Hf2N2Se [No. 194] by DFT (r2SCAN) -> highest mode slope 2.0 cm-1/GPa, highest mode Gruneisen parameter 0.53, least Gruneisen parameter of modes from 50 cm-1 0.53, bulk modulus 169 GPa
Al2MgSe3Te [No. 1] by r2SCAN+rVV10 -> isochoric specific heat at 298 K 0.358 J/(g K)
Cu2MoSe4 [No. 111], temp. 300 K by r2SCAN+rVV10 -> lattice thermal conductivity 4.9 W/(m K), isotopically pure lattice thermal conductivity 5.0 W/(m K), lattice thermal conductivity in 100 nm grains 3.2 W/(m K), lattice thermal diffusivity 3.0 mm²/s, isochoric heat capacity 1.64 MJ/(m³ K), heat capacity weighted anharmonic linewidth percent of frequency 1.2
FeI4Rb2 [No. 4] by r2SCAN+U+rVV10 and HSE06 -> strongest infrared line 208 cm-1, strongest infrared line's intensity 83.0 km/mol, total infrared intensity 403 km/mol, highest polar longitudinal frequency 220 cm-1
CrEr3S6 [No. 58], temp. 600 K by DFT (r2SCAN) -> lattice thermal conductivity 1.4 W/(m K), isotopically pure lattice thermal conductivity 1.4 W/(m K), lattice thermal conductivity in 100 nm grains 1.2 W/(m K), lattice thermal diffusivity 0.68 mm²/s, isochoric heat capacity 2.07 MJ/(m³ K), heat capacity weighted anharmonic linewidth percent of frequency 3.5
C16H8Cl2Cu2N4O2 [No. 2], holes by HSE06 with spin–orbit coupling (remark: The holes are so heavy that they may hop rather than move in bands, which the calculation assumes) -> highest power factor over relaxation time (300 K) 6.0 ×10¹⁰ W/(m K² s), highest power factor over relaxation time (600 K) 12 ×10¹⁰ W/(m K² s), highest power factor over relaxation time (900 K) 15 ×10¹⁰ W/(m K² s)
CuGeSc [No. 189] by DFT (r2SCAN) -> resistivity at 300 K (a) 62 μΩ cm, resistivity at 300 K (c) 22 μΩ cm
WC-type TeZr, temp. 300 K by DFT (r2SCAN) -> median free path (heat carriers) 51 nm, median speed (heat carriers) 2.5 km/s, median lifetime (heat carriers) 18 ps
Ga7InN8 [No. 8] by DFT (r2SCAN) (remark: signs depend on the cell's orientation) -> piezoelectric stress coefficient (e31) 0.00 C/m², piezoelectric stress coefficient (e32) 0.16 C/m², piezoelectric stress coefficient (e33) -0.14 C/m², piezoelectric stress coefficient (e35) -0.31 C/m²
LaP3Si [No. 14], mobile electrons by r2SCAN with spin–orbit coupling (remark: The undoped crystal's own electrons and holes change the coefficient by 10 μV/K or more up to 10¹⁸ per cm³ at 900 K, and the second set's often at heavier doping and lower temperature too. Those values hang on the gap, and on giving electrons and holes the same relaxation time. r2SCAN usually makes a gap too narrow. HSE06 gives these bands a gap of 1.27 eV) -> highest power factor over relaxation time (300 K) 18 ×10¹⁰ W/(m K² s), highest power factor over relaxation time (600 K) 42 ×10¹⁰ W/(m K² s), highest power factor over relaxation time (900 K) 60 ×10¹⁰ W/(m K² s)
B3Ca4O10Pr [No. 8] by DFT (r2SCAN) (remark: has imaginary modes; without LO-TO splitting) -> top optical phonon 1344 cm⁻¹
BaLu2S4 [No. 62] by DFT (r2SCAN) -> rms displacement at 298 K (Ba, a) 0.091 Å, rms displacement at 298 K (Ba, b) 0.085 Å, rms displacement at 298 K (Ba, c) 0.096 Å, rms displacement at 298 K (Lu, a) 0.086 Å, rms displacement at 298 K (Lu, b) 0.079 Å, rms displacement at 298 K (Lu, c) 0.082 Å
BiTaO4 [P-1], at 300 K by DFT (r2SCAN) -> frequency below which heat is carried (50%) 48 cm-1, frequency below which heat is carried (90%) 311 cm-1
Pb2Sb2O7 [Ima2] by DFT (r2SCAN) (remark: without LO-TO splitting) -> top optical phonon 757 cm⁻¹
S3SeSn4 [No. 6], mobile electrons by r2SCAN with spin–orbit coupling (remark: The undoped crystal's own electrons and holes change the coefficient by 10 μV/K or more up to 10¹⁸ per cm³ at 900 K, and the second set's often at heavier doping and lower temperature too. Those values hang on the gap, and on giving electrons and holes the same relaxation time. r2SCAN usually makes a gap too narrow. HSE06 gives these bands a gap of 0.99 eV) -> Seebeck coefficient at 900 K (doping 1e+18 per cm³) -516 μV/K, Seebeck coefficient at 900 K (doping 1e+19 per cm³) -402 μV/K, Seebeck coefficient at 900 K (doping 1e+20 per cm³) -232 μV/K, Seebeck coefficient at 900 K (doping 1e+21 per cm³) -114 μV/K
Cs2GeSe4 [C2/m], electrons by HSE06 with spin–orbit coupling -> Seebeck coefficient at 900 K (doping 1e+18 per cm³) -676 μV/K, Seebeck coefficient at 900 K (doping 1e+19 per cm³) -478 μV/K, Seebeck coefficient at 900 K (doping 1e+20 per cm³) -280 μV/K, Seebeck coefficient at 900 K (doping 1e+21 per cm³) -88 μV/K